Simulation summary

Si0.5Ge0.5(100)-(2×1) surface, each dimer atom capped by one H, etch step (*Ge)2(*SiH)GeH + Cl2(g) → (*Ge)2GeHCl + *SiHCl (Cl2 breaking the Ge-Si dimer bond), periodic surface cell, 1.22 nm² in area by r²SCAN+rVV10 (remark: one random arrangement of the alloy) => Ge-Cl distance of the newly formed bond in the product 2.18 Å, Si-Cl distance of the newly formed bond in the product 2.06 Å
germanium (100)-(2×1) with a single chlorine on each dimer atom, etch step (*Ge)GeCl3 → *GeCl + GeCl2(g) (GeCl2 leaving; once the site has reacted with 2 HCl), periodic surface cell, 1.28 nm² in area by r²SCAN+rVV10 (remark: includes the strain of a crowded layer) => Ge-Cl distance of the newly formed bond in the product 2.20 Å